Simulation summary

Calculations on Zn₂SnO₄ (P₄₁₂₂) containing 7.7×10²⁰ cm⁻³ substitutional Ce on Zn sites (3.12% site fraction) (charge-neutral periodic doping, site bonded to 4 oxygen atoms, cell fixed to the undoped r2SCAN lattice, no spin-orbit interaction) with LAK on r2SCAN geometries (remark: the same calculation in HSE06 missed its lab check; the relaxation didn't fully converge) yield an optical effective mass of electrons m*_opt of 0.407 mₑ and a Drude plasma frequency of 1.62 eV.
With HSE06 on r2SCAN geometries, we obtain for R3m-phase InGaZnO₄ doped on the Zn site at Sb/(Sb + Zn) = 25 at.% (3.1×10²¹ Sb atoms/cm³) (structure with Ga and Zn occupying different layers, periodically repeated neutral dopant, undoped r2SCAN lattice parameters, site symmetry 1, scalar-relativistic) (remark: this method missed its lab check; the host is distorted throughout the cell; another form is close in energy, and other methods may prefer it) an optical effective mass of electrons m*_opt of 0.733 mₑ and a Drude plasma frequency of 2.40 eV.
With HSE06 on r2SCAN geometries, we obtain for InSb (F-43m) with Se replacing 3.12% of the Sb atoms (4.5×10²⁰ cm⁻³) (neutral dopants in a periodic supercell, lattice constants fixed at the undoped r2SCAN+rVV10 values, without SOC) (remark: this method missed its lab check; the sampled k-points may miss some valleys) an optical effective mass of electrons m*_opt of 0.172 mₑ and a Drude plasma frequency of 1.90 eV.
With LAK on r2SCAN geometries, we obtain for ZnO (P63mc) with P on 6.25% of the Zn sites (2.6×10²¹ cm⁻³) (periodic array of neutral dopants, at the undoped r2SCAN lattice, site symmetry m, no spin-orbit coupling) (remark: the same calculation in HSE06 missed its lab check) an optical effective mass of electrons m*_opt of 0.664 mₑ and a Drude plasma frequency of 2.34 eV.